Relaxed structures from a DFT study of Te on Sb's site at the Sb core of the 90° Shockley partial in GaSb (F-43m)

They can include metastable forms and reference structures, such as a clean host or a free molecule. Learned potentials proposed many of the starting structures, and made any amorphous part.

The defect in the dipole's cell (Ga288Sb287Te, charge +1), relaxed in r2SCAN:
576
Lattice="21.2393 -21.3152 0.0118 23.7565 21.3152 -0.032 0 0 17.3492" pbc="T T T"
Sb 22.12 -18.21 0.02
Ga 24.598 -17.317 0.015
Sb 24.479 -14.662 0.007
Sb 16.981 -14.627 0.012
Ga 19.486 -13.746 0.012
Sb 11.883 -11.099 0.017
Sb 19.441 -11.082 0.006
Ga 21.947 -10.208 -0.001
Sb 21.969 -7.547 -0.003
Ga 31.864 -6.784 0
Ga 9.306 -6.628 0.015
Sb 9.213 -3.96 0.019
Sb 39.154 -4.027 0.028
Ga 4.149 -3.111 0.021
Sb 20 -0.455 -0.01
Sb 41.283 -0.45 0.024
Ga 1.236 0.447 0.04
Ga 38.75 0.459 0.035
Sb 30.526 3.013 -0.015
Sb 22.863 3.106 -0.014
Sb 38.358 3.112 0.007
Sb 15.526 3.234 -0.007
Ga 33.168 3.816 0.043
Ga 40.857 4.026 -0.009
Ga 18.002 4.062 -0.01
Sb 33.129 6.537 0.016
Sb 18.072 6.697 -0.005
Sb 25.513 6.662 -0.011
Ga 28.042 7.527 -0.008
Ga 35.64 7.519 -0.005
Ga 20.557 7.573 -0.013
Sb 20.575 10.223 -0.006
Sb 28.074 10.196 -0.008
Ga 15.603 11.066 0.008
Ga 23.066 11.11 -0.013
Ga 30.593 11.078 0.005
Sb 15.562 13.706 0.039
Sb 23.02 13.769 -0.01
Sb 30.56 13.753 -0.006
Ga 18.023 14.634 0.004
Ga 25.518 14.649 -0.012
Sb 25.406 17.31 -0.013
Ga 20.372 18.205 0.003
Ga 34.337 -3.153 0.078
Sb 33.832 -0.576 0.132
Sb 3.776 -0.452 0.101
Ga 8.597 0.43 0.081
Ga 14.947 0.675 0.326
Ga 12.658 0.662 1.336
Sb 13.223 -3.861 2.004
Sb 11.881 3.154 2.022
Sb 28.189 -14.624 2.149
Sb 30.626 -11.1 2.135
Sb 33.107 -7.662 2.15
Ga 28.17 -6.723 2.148
Ga 13.168 -6.553 2.094
Sb 28.208 -4.078 2.144
Ga 30.694 -3.291 2.132
Ga 15.848 -3.045 2.137
Te 31.085 -0.643 2.127
Ga 26.23 0.462 2.098
Sb 26.648 3.1 2.141
Ga 29.234 3.941 2.139
Ga 7.038 4.053 2.121
Ga 14.295 4.146 2.125
Ga 9.421 7.587 2.095
Sb 18.39 -18.184 2.19
Ga 20.879 -17.295 2.189
Sb 20.749 -14.641 2.179
Ga 23.24 -13.763 2.173
Ga 15.703 -13.742 2.185
Sb 15.671 -11.068 2.171
Sb 23.186 -11.109 2.167
Ga 33.129 -10.285 2.152
Ga 10.626 -10.171 2.19
Ga 18.188 -10.185 2.178
Ga 25.673 -10.224 2.165
Sb 25.679 -7.576 2.161
Sb 10.633 -7.471 2.179
Sb 18.211 -7.516 2.182
Ga 35.559 -6.724 2.214
Ga 20.735 -6.649 2.17
Sb 5.455 -3.977 2.198
Sb 20.853 -3.986 2.177
Ga 23.378 -3.093 2.159
Ga 37.923 -3.125 2.204
Ga 7.964 -3.029 2.229
Sb 37.532 -0.479 2.222
Sb 16.403 -0.427 2.236
Sb 23.691 -0.441 2.152
Ga 18.894 0.452 2.191
Ga 42.525 0.479 2.157
Sb 34.542 2.993 2.229
Sb 4.599 3.099 2.174
Sb 19.155 3.109 2.162
Ga 21.653 4.005 2.157
Ga 37.046 3.984 2.182
Sb 29.315 6.619 2.15
Sb 21.77 6.663 2.157
Sb 36.949 6.653 2.163
Sb 14.355 6.758 2.16
Ga 31.867 7.467 2.183
Ga 16.85 7.571 2.162
Ga 24.272 7.558 2.155
Sb 16.849 10.208 2.171
Sb 24.31 10.22 2.158
Sb 31.88 10.172 2.168
Ga 19.329 11.101 2.16
Ga 26.819 11.104 2.157
Sb 19.281 13.751 2.162
Sb 26.79 13.771 2.159
Ga 21.761 14.644 2.159
Ga 29.3 14.669 2.164
Sb 21.643 17.3 2.156
Ga 24.12 18.192 2.153
Sb 23.785 20.854 2.163
Sb 35.494 -4.083 2.252
Ga 34.931 0.333 2.341
Ga 5.082 0.453 2.254
Sb 7.671 -0.365 2.414
Sb 12.667 -0.378 3.868
Ga 12.069 -2.976 4.224
Ga 10.68 4.102 4.223
Sb 10.659 6.733 4.25
Sb 24.48 -14.656 4.343
Ga 26.96 -13.77 4.334
Ga 19.496 -13.747 4.35
Sb 19.449 -11.086 4.342
Sb 26.903 -11.124 4.329
Ga 29.387 -10.255 4.311
Ga 14.393 -10.157 4.331
Ga 21.953 -10.211 4.338
Sb 21.977 -7.552 4.334
Sb 29.375 -7.623 4.316
Sb 14.405 -7.463 4.303
Ga 31.874 -6.835 4.312
Ga 24.477 -6.662 4.33
Ga 16.949 -6.605 4.349
Sb 31.876 -4.221 4.3
Sb 24.583 -4.005 4.327
Sb 39.194 -4.035 4.34
Ga 19.607 -3.082 4.342
Ga 27.086 -3.125 4.324
Sb 27.351 -0.474 4.285
Sb 41.358 -0.444 4.328
Ga 29.849 0.386 4.257
Ga 1.248 0.457 4.343
Ga 38.851 0.485 4.276
Sb 30.49 2.999 4.298
Sb 15.445 3.105 4.271
Sb 22.874 3.109 4.324
Sb 38.379 3.12 4.344
Sb 8.208 3.222 4.323
Ga 17.93 3.991 4.323
Ga 25.405 4.004 4.309
Ga 40.876 4.031 4.332
Sb 18.041 6.648 4.328
Sb 25.526 6.669 4.317
Ga 20.531 7.541 4.323
Ga 28.055 7.545 4.31
Ga 35.64 7.506 4.335
Ga 13.135 7.599 4.329
Sb 13.12 10.222 4.329
Sb 20.561 10.196 4.324
Sb 28.097 10.222 4.319
Ga 15.612 11.075 4.337
Ga 23.052 11.094 4.326
Ga 30.622 11.124 4.324
Sb 15.579 13.711 4.349
Sb 23.01 13.753 4.327
Sb 30.623 13.818 4.324
Ga 18.043 14.629 4.331
Ga 25.505 14.636 4.326
Sb 25.384 17.296 4.325
Ga 20.406 18.206 4.327
Sb 22.129 -18.203 4.359
Ga 24.607 -17.308 4.355
Sb 16.994 -14.627 4.351
Sb 11.882 -11.108 4.355
Ga 9.387 -6.508 4.356
Sb 17.036 -3.931 4.358
Sb 9.408 -3.795 4.359
Ga 4.118 -3.124 4.355
Sb 3.758 -0.462 4.359
Sb 19.968 -0.433 4.418
Ga 15.151 0.433 4.386
Ga 22.511 0.46 4.356
Ga 33.157 3.785 4.383
Sb 33.126 6.516 4.36
Ga 34.291 -3.244 4.458
Ga 8.785 0.654 4.683
Sb 33.91 -0.639 4.788
Ga 11.069 0.645 5.693
Sb 31.25 -0.636 6.225
Ga 30.764 -3.223 6.447
Sb 11.83 3.134 6.371
Ga 29.214 3.963 6.447
Ga 9.431 7.575 6.437
Sb 18.386 -18.194 6.538
Ga 20.877 -17.3 6.533
Sb 20.75 -14.642 6.523
Sb 28.189 -14.615 6.519
Ga 23.243 -13.762 6.516
Ga 15.707 -13.742 6.513
Sb 15.672 -11.07 6.496
Sb 23.192 -11.103 6.509
Sb 30.631 -11.103 6.477
Ga 10.624 -10.173 6.519
Ga 18.19 -10.195 6.507
Ga 25.682 -10.214 6.495
Ga 33.119 -10.244 6.505
Sb 25.698 -7.562 6.497
Sb 33.108 -7.618 6.505
Sb 10.63 -7.476 6.522
Sb 18.22 -7.53 6.5
Ga 35.594 -6.773 6.543
Ga 20.741 -6.656 6.501
Ga 28.194 -6.698 6.486
Ga 13.162 -6.554 6.491
Sb 28.271 -4.052 6.485
Sb 5.428 -4.01 6.514
Sb 20.862 -3.996 6.496
Sb 13.209 -3.86 6.479
Ga 7.925 -3.054 6.508
Ga 23.386 -3.1 6.496
Ga 37.965 -3.145 6.501
Ga 15.801 -3.005 6.55
Sb 23.733 -0.45 6.503
Sb 37.75 -0.478 6.45
Ga 26.242 0.474 6.477
Ga 42.564 0.471 6.493
Sb 4.597 3.113 6.515
Sb 19.13 3.1 6.498
Sb 26.641 3.112 6.478
Ga 14.314 4.006 6.457
Ga 21.643 3.993 6.488
Ga 37.058 3.98 6.524
Ga 7.049 4.065 6.52
Sb 29.303 6.636 6.477
Sb 14.336 6.656 6.477
Sb 21.764 6.656 6.493
Sb 36.957 6.651 6.503
Ga 16.82 7.542 6.492
Ga 24.271 7.545 6.486
Ga 31.847 7.499 6.494
Sb 16.839 10.188 6.502
Sb 24.305 10.207 6.493
Sb 31.871 10.192 6.494
Ga 19.325 11.076 6.491
Ga 26.816 11.085 6.49
Sb 19.288 13.725 6.487
Sb 26.778 13.751 6.492
Ga 21.764 14.642 6.498
Ga 29.286 14.642 6.487
Sb 21.653 17.3 6.496
Ga 24.131 18.199 6.5
Sb 23.847 20.868 6.508
Sb 35.557 -4.145 6.576
Sb 7.337 -0.437 6.615
Ga 4.857 0.451 6.564
Ga 18.666 0.458 6.578
Sb 34.552 3.006 6.597
Sb 16.067 -0.344 6.732
Ga 35.266 0.412 6.8
Sb 11.061 -0.414 8.207
Ga 30.112 0.436 8.495
Ga 29.411 -10.208 8.645
Sb 14.438 -7.514 8.638
Ga 27.116 -3.098 8.648
Ga 11.712 -3.008 8.553
Sb 27.528 -0.458 8.575
Ga 38.901 0.424 8.62
Sb 30.486 3.074 8.612
Ga 10.694 4.084 8.554
Sb 10.649 6.712 8.604
Ga 13.136 7.558 8.639
Sb 13.124 10.186 8.643
Sb 22.133 -18.206 8.703
Ga 24.608 -17.308 8.696
Sb 24.492 -14.65 8.684
Sb 16.976 -14.636 8.689
Ga 19.483 -13.748 8.69
Ga 26.958 -13.717 8.674
Sb 11.881 -11.1 8.692
Sb 19.441 -11.084 8.682
Sb 26.919 -11.075 8.668
Ga 14.401 -10.193 8.667
Ga 21.949 -10.204 8.675
Sb 29.424 -7.564 8.655
Sb 21.977 -7.542 8.674
Ga 24.484 -6.655 8.666
Ga 31.916 -6.7 8.668
Ga 9.302 -6.626 8.69
Ga 16.973 -6.644 8.671
Sb 31.959 -4.052 8.658
Sb 39.198 -4.088 8.652
Sb 9.209 -3.958 8.695
Sb 17.094 -3.98 8.665
Sb 24.604 -3.994 8.663
Ga 4.151 -3.115 8.701
Ga 19.642 -3.103 8.669
Sb 20.006 -0.453 8.669
Sb 41.394 -0.462 8.665
Ga 1.262 0.451 8.744
Ga 22.522 0.463 8.653
Sb 8.272 3.107 8.659
Sb 22.868 3.11 8.659
Sb 38.36 3.058 8.688
Sb 15.527 3.234 8.668
Ga 33.094 3.89 8.69
Ga 25.401 4.003 8.651
Ga 40.852 4.019 8.678
Ga 18.002 4.068 8.664
Sb 33.109 6.586 8.669
Sb 18.071 6.704 8.665
Sb 25.514 6.662 8.66
Ga 28.045 7.521 8.655
Ga 35.634 7.518 8.663
Ga 20.558 7.575 8.662
Sb 20.574 10.224 8.667
Sb 28.073 10.192 8.662
Ga 15.61 11.053 8.675
Ga 23.067 11.107 8.664
Ga 30.591 11.075 8.667
Sb 15.578 13.687 8.703
Sb 23.022 13.764 8.668
Sb 30.558 13.752 8.664
Ga 18.05 14.587 8.655
Ga 25.52 14.644 8.667
Sb 25.407 17.305 8.669
Ga 20.4 18.186 8.666
Ga 34.462 -3.265 8.804
Sb 3.792 -0.454 8.791
Ga 8.592 0.429 8.759
Ga 14.945 0.675 9.003
Sb 34.989 -0.688 9.262
Ga 12.657 0.662 10.01
Sb 37.579 -0.65 10.639
Sb 13.222 -3.86 10.677
Sb 11.882 3.153 10.696
Sb 28.19 -14.623 10.825
Ga 23.243 -13.756 10.847
Sb 15.648 -11.105 10.845
Sb 23.196 -11.099 10.84
Sb 30.624 -11.101 10.81
Ga 33.124 -10.285 10.82
Ga 25.686 -10.203 10.838
Sb 33.105 -7.661 10.82
Sb 25.707 -7.55 10.832
Ga 20.73 -6.656 10.843
Ga 28.202 -6.672 10.819
Ga 13.168 -6.551 10.768
Sb 20.857 -3.99 10.848
Sb 28.297 -4.016 10.817
Ga 37.992 -3.262 10.84
Ga 30.795 -3.156 10.832
Ga 23.384 -3.092 10.829
Ga 15.847 -3.043 10.812
Sb 31.073 -0.498 10.752
Sb 23.729 -0.442 10.818
Ga 26.288 0.456 10.769
Sb 19.159 3.114 10.835
Sb 26.65 3.101 10.813
Ga 29.227 3.947 10.821
Ga 36.935 3.852 10.836
Ga 21.659 4.009 10.833
Ga 7.04 4.053 10.797
Ga 14.295 4.146 10.799
Sb 29.31 6.625 10.824
Sb 36.888 6.565 10.828
Sb 21.771 6.668 10.834
Sb 14.356 6.757 10.833
Ga 9.421 7.586 10.769
Ga 16.851 7.57 10.837
Ga 24.277 7.555 10.833
Sb 16.851 10.204 10.847
Sb 24.31 10.218 10.837
Sb 31.873 10.189 10.839
Ga 19.33 11.097 10.839
Ga 26.822 11.093 10.835
Sb 19.28 13.745 10.844
Sb 26.789 13.762 10.839
Ga 21.76 14.637 10.838
Ga 29.3 14.661 10.841
Sb 21.641 17.292 10.838
Ga 24.116 18.188 10.834
Sb 18.393 -18.194 10.867
Ga 20.882 -17.295 10.867
Sb 20.751 -14.64 10.854
Ga 15.656 -13.796 10.856
Ga 10.624 -10.167 10.862
Ga 18.17 -10.207 10.852
Sb 10.632 -7.468 10.852
Sb 18.204 -7.532 10.855
Ga 35.585 -6.827 10.914
Sb 5.453 -3.983 10.878
Ga 7.961 -3.031 10.908
Sb 16.405 -0.425 10.91
Ga 5.083 0.452 10.944
Ga 18.896 0.457 10.865
Ga 42.514 0.468 10.853
Sb 34.29 2.999 10.914
Sb 4.603 3.097 10.853
Ga 31.852 7.493 10.853
Sb 23.778 20.85 10.854
Sb 35.558 -4.205 10.984
Sb 7.671 -0.367 11.097
Ga 33.534 0.429 11.147
Sb 12.668 -0.378 12.541
Ga 12.069 -2.976 12.898
Sb 15.446 3.107 12.945
Ga 10.68 4.099 12.897
Sb 10.658 6.728 12.922
Sb 22.13 -18.207 13.034
Ga 24.608 -17.308 13.03
Sb 16.969 -14.652 13.02
Sb 24.479 -14.658 13.016
Ga 19.478 -13.762 13.019
Ga 26.959 -13.77 13.007
Sb 11.882 -11.107 13.024
Sb 19.441 -11.099 13.013
Sb 26.902 -11.123 13.002
Ga 29.385 -10.253 12.983
Ga 14.39 -10.159 13.001
Ga 21.947 -10.216 13.008
Sb 21.978 -7.555 13.004
Sb 29.373 -7.62 12.987
Sb 14.405 -7.464 12.974
Ga 31.871 -6.839 12.986
Ga 24.479 -6.658 12.997
Ga 16.949 -6.606 13.02
Ga 9.386 -6.509 13.031
Sb 31.877 -4.224 12.98
Sb 39.187 -4.055 13.049
Sb 24.598 -4.001 12.992
Sb 17.038 -3.932 13.029
Sb 9.409 -3.797 13.035
Ga 4.112 -3.127 13.034
Ga 19.608 -3.081 13.01
Ga 27.102 -3.109 12.982
Sb 3.744 -0.466 13.043
Sb 27.404 -0.459 12.975
Sb 41.213 -0.462 12.955
Ga 29.919 0.403 12.951
Ga 38.63 0.443 12.951
Ga 1.227 0.45 13.037
Ga 22.529 0.457 13.019
Sb 30.455 3.035 13.015
Sb 22.882 3.108 12.999
Sb 38.32 3.094 12.997
Sb 8.21 3.219 12.998
Ga 17.932 3.993 12.997
Ga 25.416 3.997 12.993
Ga 40.841 4.001 12.989
Sb 18.042 6.649 13.005
Sb 25.53 6.663 12.996
Ga 20.531 7.545 13.002
Ga 28.063 7.531 13.001
Ga 35.633 7.507 13.003
Ga 13.133 7.595 13
Sb 13.116 10.216 12.998
Sb 20.557 10.203 13.009
Sb 28.099 10.211 13.001
Ga 15.616 11.041 13.026
Ga 23.05 11.094 13.006
Ga 30.622 11.119 13.008
Sb 23.004 13.754 13.01
Sb 30.624 13.813 13.003
Ga 18.038 14.612 13.021
Ga 25.502 14.633 13.004
Sb 25.377 17.294 13.006
Ga 20.39 18.201 13.002
Ga 34.299 -3.281 13.129
Sb 19.98 -0.432 13.084
Ga 15.151 0.435 13.059
Ga 33.067 3.896 13.091
Sb 33.1 6.587 13.052
Sb 15.586 13.668 13.062
Ga 8.79 0.652 13.36
Sb 33.845 -0.687 13.541
Ga 11.072 0.645 14.368
Sb 31.212 -0.685 14.993
Sb 11.831 3.135 15.045
Sb 30.625 -11.113 15.148
Ga 30.739 -3.283 15.143
Ga 14.314 4.008 15.131
Ga 9.428 7.568 15.108
Sb 18.364 -18.2 15.197
Ga 20.862 -17.31 15.197
Sb 20.738 -14.652 15.192
Sb 28.185 -14.619 15.191
Ga 23.233 -13.771 15.186
Ga 15.706 -13.738 15.186
Sb 15.673 -11.068 15.167
Sb 23.183 -11.112 15.18
Ga 33.114 -10.259 15.176
Ga 10.625 -10.175 15.194
Ga 18.191 -10.194 15.179
Ga 25.672 -10.223 15.167
Sb 25.683 -7.572 15.167
Sb 33.091 -7.638 15.181
Sb 10.632 -7.477 15.195
Sb 18.22 -7.53 15.171
Ga 35.569 -6.776 15.228
Ga 20.741 -6.656 15.17
Ga 28.176 -6.71 15.157
Ga 13.164 -6.554 15.163
Sb 28.242 -4.065 15.155
Sb 5.429 -4.012 15.189
Sb 20.862 -3.996 15.164
Sb 13.211 -3.861 15.151
Ga 37.918 -3.16 15.203
Ga 7.926 -3.056 15.183
Ga 23.385 -3.102 15.158
Ga 15.803 -3.005 15.221
Sb 23.736 -0.453 15.174
Sb 37.629 -0.501 15.194
Ga 4.86 0.449 15.236
Ga 18.669 0.457 15.245
Ga 26.245 0.466 15.152
Ga 42.431 0.451 15.159
Sb 34.542 3.039 15.218
Sb 4.598 3.11 15.188
Sb 19.131 3.098 15.171
Sb 26.643 3.105 15.172
Ga 29.219 3.95 15.186
Ga 21.644 3.99 15.161
Ga 37.04 4.001 15.189
Ga 7.049 4.062 15.193
Sb 29.307 6.626 15.182
Sb 14.335 6.658 15.151
Sb 21.765 6.654 15.168
Sb 36.956 6.666 15.172
Ga 16.821 7.534 15.174
Ga 24.272 7.542 15.163
Ga 31.845 7.505 15.214
Sb 16.84 10.179 15.194
Sb 24.306 10.206 15.169
Sb 31.871 10.196 15.187
Ga 19.319 11.087 15.179
Ga 26.817 11.083 15.167
Sb 19.274 13.741 15.191
Sb 26.779 13.749 15.167
Ga 29.287 14.639 15.165
Ga 21.75 14.651 15.177
Sb 21.632 17.313 15.182
Ga 24.113 18.203 15.176
Sb 23.76 20.865 15.174
Sb 35.51 -4.149 15.283
Sb 7.339 -0.439 15.29
Sb 16.068 -0.344 15.403
Ga 35.185 0.45 15.492
Sb 11.066 -0.414 16.88
Ga 11.715 -3.009 17.226
Ga 30.039 0.369 17.219
Ga 10.695 4.085 17.229
Ga 26.946 -13.736 17.347
Sb 26.897 -11.099 17.341
Ga 14.404 -10.19 17.34
Ga 29.388 -10.246 17.317
Sb 29.376 -7.613 17.326
Sb 14.439 -7.511 17.31
Ga 24.473 -6.665 17.338
Ga 16.975 -6.642 17.343
Sb 31.912 -4.167 17.329
Sb 17.095 -3.979 17.338
Sb 24.576 -4.005 17.335
Ga 19.644 -3.104 17.34
Ga 27.08 -3.118 17.316
Sb 27.466 -0.478 17.286
Ga 22.513 0.46 17.32
Sb 8.273 3.108 17.333
Ga 25.394 4.002 17.331
Sb 10.648 6.713 17.278
Ga 13.136 7.559 17.314
Sb 13.121 10.187 17.319
